First-principles data

* PbSr2Ba3O6 [C2]: HSE06 hybrid DFT formation energy -2.39 eV/atom
* AlPd2Y [P6_3/mmc], ε_biax = +1% in the (0001) plane: BLYP calculated band gap 0.00 eV